thulium monoantimonide (Fm3̄m); r²SCAN+rVV10 (remark: 4f levels left out); calculated band gap 0.00 eV
Be₂InAsTe₂ (Cc); DFT-HSE06; calculated band gap 2.25 eV
beryllium silicon nitride (Pmc2₁); DD-r²SCANH; calculated band gap 7.44 eV
CuPuOS (P4/nmm); r²SCAN+rVV10; calculated band gap 0.00 eV
LiTl₅Ag₄S₁₀ (C2/m); DFT-HSE06; calculated band gap 0.00 eV
CuZnTaTe₄ (I222); DFT-HSE06; calculated band gap 1.75 eV
RaBaAlNbO₆ (F4̄3m); DFT-HSE06; calculated band gap 4.50 eV
TiSnO₂F₄ (P1̄); DFT-HSE06; calculated band gap 5.33 eV